When Cs₂NiO₃ in Cmcm is calculated with r2SCAN meta-GGA, the incompressibility is 32 GPa. We ran r²SCAN+rVV10 on CoGaSn2Sb3 in P-1 and found that its formation energy is 0.02 eV/atom. When Sr3La2As4 in Cmc21 is calculated with r2SCAN meta-GGA, the formation energy is -1.51 eV/atom. We ran r²SCAN+rVV10 on Ag₅HgIn₂ in Amm2 and found that its magnetic moment per atom is 0.00 μ_B/atom. When Mg₂PdF₆ in P3̄1m is calculated with r2SCAN meta-GGA, the V/N is 11.8 Å^3/atom. We ran r2SCAN meta-GGA on Ti2GeSi in Amm2 and found that its V/N is 15.3 Å^3/atom. We ran r2SCAN meta-GGA on In₃WO₆ in Pm and found that its magnetic moment per atom is 0.00 μ_B/atom. When LiV₂F₆ in P321 is calculated with r²SCAN+U, the magnetic moment per atom is 0.56 μ_B/atom. When ZnMo2O6 in P321 is calculated with r2SCAN meta-GGA, the incompressibility is 215 GPa. When Al2GeSiTe6 in Cc is calculated with r²SCAN+rVV10, the V/N is 33.2 Å^3/atom. We ran r²SCAN+rVV10 on InTe₂ in C2/m and found that its ρ is 5.55 g/cm³, its E_compound − E_competing phases is 101 meV atom⁻¹, its cohesive energy is 2.81 eV/atom and its DOS at EF is 0.18 per eV per atom. When ScAl₂N₃ in I4cm is calculated with r2SCAN meta-GGA, the formation energy is -1.65 eV/atom. We ran r2SCAN meta-GGA on YFeScCrN₄ in Cmmm and found that its magnetic moment per atom is 0.00 μ_B/atom. When VO(AsO₄) in Cc is calculated with r2SCAN meta-GGA, the incompressibility is 26 GPa. When Cu₆In in P3̄m1 is calculated with r2SCAN meta-GGA, the ρ is 8.87 g/cm³, the E_compound − E_competing phases is 17 meV atom⁻¹, the cohesive energy is 3.68 eV/atom and the DOS at EF is 0.26 per eV per atom. We ran r²SCAN+rVV10 on Ag₂MnSe₃S in P1 and found that its magnetic moment per atom is 0.06 μ_B/atom.